DFT results

DFT-PBE predicts that ordered Hf0.5Ti0.5O2(0 1 0) surface [P2_1/m] (film 5.5 angstroms in thickness) has an electron affinity χ of 3.7 eV.